Computed values

| Formula | Space group | Functional | Lowest direct band-to-band transition energy minus band gap in DD-r2SCANH [eV] |
|---|---|---|---|
| Na2CdSe2 | P-3m1 | DD-r2SCANH with spin-orbit coupling | 0.00 |